Computed values

crystal	symmetry	case	theory	remark	result
α-cristobalite SiO₂(101) surface with 4.9 single silanol groups/nm²	-	reaction Zn-O-H* + Ti(OMe)4 → Zn-O-Ti(OMe)3* + MeOH (next cycle's ligand exchange; following O-H* + ZnMe2 → O-ZnMe* + CH4 and then O-ZnMe* + H2O → O-Zn(OH)* + CH4; the grafted Zn is bonded to one O and one OH of the surface), 1.63 nm² cell	r2SCAN+rVV10	charges from the smooth valence density	atoms-in-molecules (Bader) charge on the reacting hydrogen in the activated complex 0.64 e; atoms-in-molecules (Bader) charge on the reacting titanium in the activated complex 2.26 e
low-density a-InGaZnO₄ (ρ = 5.53 g/cm³)	-	Zn atom (bonded to 4 O; 3.98 Å from the defect) (the higher in coupling of 2 such) at an O vacancy holding one H (charge -1; as H on metal; the missing O was bonded to 1 Ga and 2 Zn; nearest metals Zn at 1.2 Å, Zn at 1.8 Å, Ga at 1.9 Å, Zn at 3.3 Å and Ga at 3.8 Å)	LAK on r2SCAN geometries	such values missed their lab check; a learned potential made the glass; it may ionize in a larger cell; metals trap two of the electrons, and in HSE06 such forms are almost never as stable as charge +1	⁶⁷Zn quadrupole coupling constant (C_Q) 26.4 MHz
decomposition of ScBr₃* to ScBr₂* + Br* over Al/Sc-terminated Al₃Sc(111) in the presence of coadsorbed CH₃ (8.6 nm⁻²)	-	1.16 nm² cell	r2SCAN+rVV10//rev-vdW-DF2	the same calculation in rev-vdW-DF2 missed its lab check on clean surfaces' barriers; the barrier may be too high, as the path starts above the reactants' lowest state; the saddle has no imaginary mode on a rigid slab	apparent activation barrier, referenced to the gas-phase reactant 0.19 eV
decomposition of HCOOH* into CHOH* and O* over Rh(111) with MeCp preadsorbed at 1.9 × 10¹⁴ cm⁻²	-	1.57 nm² cell	optB88-vdW//rev-vdW-DF2	the same calculation in rev-vdW-DF2 missed its lab check on clean surfaces' barriers; the clean surface's cell may differ in width	difference in gas-referenced transition-state energy between the covered and clean surfaces (covered − clean) -0.04 eV
diamond cubic Si	Fd-3m	Bi on Si's site next to N on Si's site, in its lowest form at each charge	DFT-HSE06	-	algebraically smallest eigenvalue of Pij, the elastic dipole tensor, in the 0 charge state (positive if the crystal expands) -12.5 eV; intermediate eigenvalue of the elastic dipole tensor in charge state 0 (positive for lattice expansion) -12.5 eV; P1 in the 0 charge state (elastic dipole principal values ordered P1 ≥ P2 ≥ P3, positive for dilatation of the crystal) 8.5 eV
reaction MoH2(EtCp)2* → MoH2(cyclo[C(CH2CH2)CHCHCHCH])(EtCp)* + H* on Mo(110) precovered with 9.1 NH per nm²	-	1.75 nm² cell	harmonic transition-state theory on r2SCAN+rVV10//rev-vdW-DF2	the same calculation in rev-vdW-DF2 missed its lab check on clean surfaces' barriers; the layer rearranges into a higher form than its reference, and a lower one may exist; an adsorbate's ring lies on the surface, and has nearly left its metal; the layer has a lower arrangement that the search missed; the program warned about an electronic state; may be too fast, as any rise to the separated fragments isn't counted	log₁₀ of the forward rate constant kf (s⁻¹) at 200 °C 1.0; log₁₀ of the forward rate constant kf (s⁻¹) at 300 °C 2.9; log₁₀ of the forward rate constant kf (s⁻¹) at 400 °C 4.2
short-circuited TiN(111)/Hf₀.₅Zr₀.₅O₂(001)/TiN(111) capacitor with a polar Pca2_1 film and Ti-terminated electrodes	-	8 cation planes thick, ordered alloy, rock-salt TiN strained to fit the film, single domain, polarization counted from cubic fluorite, with Si in place of all the outermost cations at its top interface, polarized away from the top interface, planes counted from the interface that the polarization points away from	r2SCAN+rVV10	not checked against measurements; an interface reacted; the film became distorted at an interface	DOS at the Fermi level in cation layer 1 0.023 per eV per cation; DOS at the Fermi level in cation layer 2 0.0058 per eV per cation; DOS at the Fermi level in cation layer 3 0.00046 per eV per cation; DOS at the Fermi level in cation layer 4 9.2e-05 per eV per cation; DOS at the Fermi level in cation layer 5 0.00065 per eV per cation; DOS at the Fermi level in cation layer 6 0.0099 per eV per cation
gaseous Co(C13H24N2)(CH2SiMe3)2 (C13H24N2 has SMILES Cc1c(C)[n+](C(C)(C)C)[c-]n1C(C)(C)C, CH2SiMe3 has SMILES C[Si](C)(C)[CH2-])	-	from the crystal with space group P21/c, 4 formula units per primitive cell	rev-vdW-DF2	-	total dipole moment μ_tot 8.58 D; mean bond length ⟨d(Co–C)⟩ 1.997 Å
amorphous Al2O3	-	one triplet O2 molecule, at one cell's lowest site, centred 2.47 Å from the nearest atom of the undisturbed glass, closest contact O to Al 2.40 Å	r2SCAN on r2SCAN+rVV10 geometries	not checked against measurements; a learned potential made the glass; the search can miss sites where the gas takes an electron or reacts	incorporation energy relative to the isolated gas species (negative if bound) 1.37 eV
monoclinic HfO₂	P2₁/c	indium incorporated on the hafnium sublattice next to hydrogen in an interstitial position, net spin 1 μB at charge -1 and 0 μB at charge -2, in a metastable form at charge -2	DFT-r2SCAN	one charge is never the lowest (negative U); the pair isn't bound at some charges; one charge would lose its carrier to a band; the host also self-traps holes; such values missed their lab check	photoluminescence linewidth at 0 K for recombination of a valence-band hole with the defect in charge state -2 0.44 eV
GaN:Y (P6_3mc, N_Y = 6.1×10²⁰ cm⁻³, substitutional on 1.39% of the Ga sublattice)	-	periodic array of neutral dopants, at the undoped r2SCAN lattice, no spin-orbit coupling	TASK on r2SCAN geometries	not checked against measurements	zone-folding-corrected conduction-band group velocity relative to the undoped band's, at the Fermi level that one electron per dopant would give 1; unfolded CB spectral weight at EF assuming 1 e⁻ per dopant 98 %; site-projected CB weight on Y (at the filling level for 1 electron/dopant) 0.4 %; contribution of the replaced host atom to the conduction band before doping, at the Fermi level for one electron per dopant 0.5 %
non-crystalline In-Zn oxide of metal composition In:Zn = 1:2	-	In atom (bonded to 4 O; to 6 O without the defect; 2.64 Å from the defect) at an O vacancy with two H 4.1 and 4.2 Å away (charge 0; as two H on metals; the missing O was bonded to 4 In; the metals nearest to the vacant site are In at 2.3 Å, In at 2.6 Å, In at 2.6 Å, In at 2.8 Å and Zn at 3.0 Å)	DFT-r2SCAN	such values missed their lab check, which had only other elements; a learned potential made the glass	¹¹⁵In quadrupole coupling C_Q (eQV_zz/h) 240 MHz; asymmetry ηQ of the quadrupole coupling tensor 0.51
O-doped cubic BN (F-43m) with 6.25% of the N sites substituted (5.3×10²¹ cm⁻³)	-	periodic array of neutral dopants, at the undoped r2SCAN lattice, no spin-orbit coupling	DFT-r2SCAN	the same calculation in HSE06 missed its lab check	rigid-band electron optical effective mass of the undoped host at equal carrier density 0.481 mₑ; rigid-band unscreened plasma energy of the pristine host at equal electron density 3.90 eV
amorphous In-Ga-Zn oxide (In:Ga:Zn = 2:1:1)	-	O atom (bonded to 2 In and 2 Zn; 3.52 Å from the defect) at an O vacancy with one H 2.6 Å away (charge -1; as H on metal; the missing O was bonded to 2 In and 2 Zn; the metals nearest to the vacant site are Zn at 1.6 Å, In at 1.9 Å, In at 2.1 Å, Zn at 2.5 Å and Zn at 3.5 Å)	DFT-r2SCAN	not checked against measurements; a learned potential made the glass; metals trap two of the electrons, and in HSE06 such forms are almost never as stable as charge +1; without the cell's charged background, about 0.2 eV higher per unit of positive charge; with the core hole its sign may differ	initial-state O 1s core-level shift (CLS) from the mean O binding energy in the defect-free film 0.23 eV; initial-state O 1s core-level binding energy shift relative to the same atom in the defect-free structure 0.04 eV
CH₂C(CH)CH₂ adsorbate on Ni₂Al₃(101̄1), Al-terminated	-	-	rev-vdW-DF2	this method missed its lab check	ΔEf [CH₄(g)/H₂(g) reference] 2.78 eV
Ca/Zr co-substituted wurtzite AlN with cation-site fractions of 16.7% Ca and 16.7% Zr	-	(0001) film at -3% biaxial strain, one quasi-random Al32Ca8Zr8N48 cell, uniform polarization reversal through the layered hexagonal structure	DFT-PBEsol	not checked against measurements; the saddle didn't fully converge	switching barrier Eb 421.8 meV per formula unit